Calculated properties

[transition-state theory on r2SCAN+rVV10 (no better than guessing on published processes)] bare platinum(111) versus amorphous SiO2, OH coverage 4.1 nm⁻², initial uptake of (1,3-cyclohexadiene)(p-cymene)ruthenium with no inhibitor, P_prec = 10 Pa (remark: this method missed its lab check on sticking probabilities; first steps on ideal surfaces, not a film's selectivity; one patch of a glass that a learned potential made; the limits are for a further step that takes 1 s or no time; the slab has a lower form; this approach missed its lab check on selectivity; uptake on Pt(111) may be too high; uptake on SiO2 may be too low): lower limit of log10 of the uptake rate on Pt(111) over that on SiO2 (150 °C) = 1.3, lower limit of log10 of the uptake rate on Pt(111) over that on SiO2 (250 °C) = 2.3, lower limit of log10 of the uptake rate on Pt(111) over that on SiO2 (350 °C) = 3.1, upper limit of log10 of the uptake rate on Pt(111) over that on SiO2 (150 °C) = 7.1, upper limit of log10 of the uptake rate on Pt(111) over that on SiO2 (250 °C) = 9.6, upper limit of log10 of the uptake rate on Pt(111) over that on SiO2 (350 °C) = 11.3